single S atom adsorbed on Pd(111)
functional: DFT (PBEsol)
nearest-neighbour distance to Pd at the preferred adsorption site: 2.21 angstrom
height h at the preferred adsorption site, above the top atom of the clean surface: 1.51 angstrom
Bader charge at the most stable site: -0.12 e
Hirshfeld spin moment (absolute value) of the adsorbed atom at its global-minimum adsorption site: 0.00 Bohr magnetons
hcp-site energy referenced to the fcc site: 0.082 eV